DFT results

| Formula | Symmetry | Case | Functional | Remark | Result |
|---|---|---|---|---|---|
| RhSi3Y2 | P6_3/mmc, hexagonal | r2SCAN structure | LAK | - | G/A (ballistic) across (0001) 0.271 ×10¹⁵ S/m²; G/A (ballistic) across (10-10) 0.222 ×10¹⁵ S/m²; G/A (ballistic) across (11-20) 0.220 ×10¹⁵ S/m²; G/A (ballistic) across (10-11) 0.253 ×10¹⁵ S/m² |
| hydroxylated (-111) surface of monoclinic ZrO2, with 4.5 bridging OH groups per nm² | - | tetrakis(tert-butoxo)hafnium adsorbed, 1.33 nm² cell | optB88-vdW//r2SCAN+rVV10 | not checked against measurements; includes a rearrangement of the surface | molecular E_ads, negative for exothermic adsorption -2.65 eV |
| bare NiAl(110) | - | surface Al atom (bonded to 6 Ni and 4 Al, and to In of the adsorbate; 0.1 Å below the adsorbate-free surface's top heavy atom; one of 2 alike) beside reacted InMe3 (split into C2H6In (on Al and Ni) and CH3 (on Al and Ni)), coverage 1.08 per nm² | RPBE ΔSCF on r2SCAN+rVV10 geometries | its lab check passed, but had no case like this; its calibration, in a metal, may not carry over; other products may be lower | binding energy Eb of the aluminum 2p3/2 level with respect to the Fermi energy after calibration to one experimental line 72.46 eV |
| Mo(110)/a-Al2O3/Mo(110) MIM structure with 6.2 added oxygen atoms per nm² | - | O atom (bonded to 4 Al at 1.79 to 2.13 Å; 3.4 Å into the amorphous Al2O3 from the electrode's outer plane) in a stack | LAK ΔSCF on r2SCAN geometries | atoms' shifts narrowly missed their lab check; one small model of the interface; the stack has a lower, rebuilt form; the oxide's binding energies are probably too high | binding energy of the oxygen 1s core level from the Fermi energy, calibrated using one experimental line 532.26 eV |